ScCs2IO6 [Fm-3m] by r²SCAN+rVV10 → decomposition energy (negative if stable) 213 meV atom⁻¹
PaKO3 [Fd-3m] by DFT-r2SCAN → ΔEf -3.3 eV/atom